{"formula": "Ag2 In2 S1 Se3", "sg": "C2", "xc": "HISS", "harmonic average of the effective mass of holes over crystal directions [m_e]": 0.349, "Hill-averaged shear modulus GH [GPa]": 16.63, "Young's modulus (Voigt–Reuss–Hill average) [GPa]": 45.17, "VRH Poisson's ratio": 0.358, "polycrystalline P-wave velocity [km s⁻¹]": 3.700, "polycrystalline shear wave velocity [km s⁻¹]": 1.738}